Simulation summary

We ran LAK on r2SCAN geometries on an O atom (bonded to 1 In and 3 Zn; 2.88 Å from the defect) at an O vacancy holding one H (charge -1; as H on metal; the missing O was bonded to 2 In and 2 Zn; nearest metals Zn at 1.9 Å, In at 1.9 Å, Zn at 2.4 Å, In at 2.6 Å and Zn at 3.0 Å) in amorphous In-Zn-O with In:Zn = 1:2 (remark: such values missed their lab check; a learned potential made the glass; it may ionize in a larger cell; metals trap two of the electrons, and in HSE06 such forms are almost never as stable as charge +1; the sign means little, as η is near 1) and found that its ¹⁷O quadrupolar coupling constant C_Q is 3.26 MHz.